DFT results

According to r²SCAN, HfW2 intermetallic (#194) has a lattice constant a of 5.396 Å and a lattice constant c of 8.663 Å. According to r²SCAN, the scandium indium sulfide ScIn2S4 (#74) has a lattice constant a of 7.645 Å, a lattice constant b of 7.735 Å and a lattice constant c of 11.04 Å. According to r2SCAN+rVV10, a Zn substitutional on Bi (Zn_Bi) (site 2 of 2) in Ge2Bi2Te5 (#160) (substitution level 1/8) has a lattice constant a of 4.234 Å, a lattice constant c of 54.29 Å, a mean distance from the doped site to its 6 nearest neighbours of 3.279 Å and a change in volume per atom of -1.352 %. At the r2SCAN+D3(BJ) level, a N substitutional on S (N_S) in WSSe (#187) (substitution level 1/8) shows a lattice constant a of 3.216 Å, a lattice constant c of 12.69 Å, a mean distance from the doped site to its 3 nearest neighbours of 2.021 Å and a change in volume per atom of -1.372 %. At the HSE level, Sr2AuBiO6 (C2/m) shows a lattice constant a of 11.39 Å, a lattice constant b of 5.563 Å and a lattice constant c of 5.183 Å. At the r²SCAN level, an In substitutional on Zn (In_Zn) in zinc iridium telluride ZnIr2Te4 (#141) (substitution level 1/4) shows a lattice constant a of 8.022 Å, a lattice constant c of 11.36 Å, a mean distance from the doped site to its 4 nearest neighbours of 2.856 Å and a change in volume per atom of 2.692 %. At the r²SCAN level, a W substitutional on Nb (W_Nb) in niobium boride NbB2 (#164) (substitution level 1/18) shows a lattice constant a of 3.097 Å, a lattice constant c of 3.323 Å, a mean distance from the doped site to its 12 nearest neighbours of 2.432 Å and a change in volume per atom of -0.344 %. At the r²SCAN level, a Sn substitutional on Ga (Sn_Ga) in yttrium gallium silicide Y2GaSi2 (#127) (substitution level 1/6) shows a lattice constant a of 7.015 Å, a lattice constant c of 4.232 Å, a mean distance from the doped site to its 4 nearest neighbours of 2.878 Å and a change in volume per atom of 1.240 %. According to r²SCAN, an In substitutional on Zn (In_Zn) (next to 1 Se and 3 Te) in Zn2SeTe (#156) (substitution level 1/18) has a lattice constant a of 4.198 Å, a lattice constant c of 6.875 Å, a mean distance from the doped site to its 4 nearest neighbours of 2.773 Å and a change in volume per atom of 2.252 %. According to r²SCAN, Hf2CBi (#194) has a lattice constant a of 3.446 Å, a lattice constant c of 14.10 Å, a density of 13.24 g/cm³, a mean distance to the nearest neighbour of 2.501 Å and a shortest distance between two atoms of 2.306 Å. At the r²SCAN level, the iron nickel silicide FeNi14Si (#123) shows a lattice constant a of 4.939 Å and a lattice constant c of 6.936 Å. According to r²SCAN, a Te substitutional on Bi (Te_Bi) (site 1 of 2) in calcium bismuth oxide CaBiO3 (#146) (substitution level 1/6) has a lattice constant a of 5.900 Å, a lattice constant c of 14.77 Å, a mean distance from the doped site to its 6 nearest neighbours of 2.240 Å and a change in volume per atom of 0.256 %. At the r²SCAN level, the barium vanadium oxide Ba3VO5 (#140) shows a lattice constant a of 7.270 Å and a lattice constant c of 11.88 Å. According to r2SCAN+D3(BJ), the niobium selenide NbSe2 (#63) has a lattice constant a of 3.455 Å, a lattice constant b of 5.992 Å, a lattice constant c of 12.89 Å, a density of 6.246 g/cm³, a mean distance to the nearest neighbour of 2.597 Å and a mean distance from Nb to its 6 nearest neighbours of 2.597 Å. In the lab, NbSe2 (P63/mmc) shows a density of 6.25 g/cm³. According to r²SCAN, a Mn substitutional on Si (Mn_Si) in C40 WSi2 (substitution level 1/18) has a lattice constant a of 4.617 Å, a lattice constant c of 6.555 Å, a mean distance from the doped site to its 10 nearest neighbours of 2.625 Å and a change in volume per atom of 0.809 %. At the r²SCAN level, Mg3Y3PdGa2 (P31m) shows a lattice constant a of 7.324 Å and a lattice constant c of 4.312 Å.